{"formula": "YSc2InN4", "sg": "#65", "case": "Ge incorporated on the In sublattice, 1 in 6", "xc": "HSE06", "calculated widest gap near the Fermi level [eV]": 1.750, "calculated gap between filled and empty levels [eV]": 0.000}